Simulation summary

YAl [Cmcm], neutral Al vacancy, Al-rich
functional: r²SCAN+rVV10
formation enthalpy: 1.99 eV

CaVSi2O6 [C2/c], neutral O vacancy, O-rich
functional: r²SCAN+U
formation enthalpy: 5.97 eV

cubic MgPt2 [Fd-3m], neutral Pt monovacancy (VPt), Pt-rich
functional: DFT-r2SCAN
formation enthalpy: 1.72 eV

tetragonal MnFe3Al4 [P4/mmm], neutral Mn monovacancy (VMn), Mn-rich
functional: DFT-r2SCAN
formation enthalpy: 1.66 eV

monoclinic GdMoO5 [P21/c], neutral Mo monovacancy (VMo), Mo-rich
functional: DFT-r2SCAN
formation enthalpy: 11.53 eV

CsSbSe2 [P-1], neutral Se vacancy, Se-rich
functional: r²SCAN+rVV10
formation enthalpy: 1.40 eV

Ag2GaAlTe4 [I-4], neutral Al vacancy, Al-rich
functional: r²SCAN+rVV10
formation enthalpy: 3.05 eV

HfZr2N2 [C2/m], neutral N vacancy, N-rich
functional: DFT-r2SCAN
formation enthalpy: 4.04 eV